DFT results

r2SCAN+rVV10 run on Fm-3m KBr(100) on Pc Ag2ZnSiS4(010) finished: ideal work of separation = 0.296 J/m², shortest interfacial contact distance = 2.53 angstrom, interface dipole potential = -1.32 eV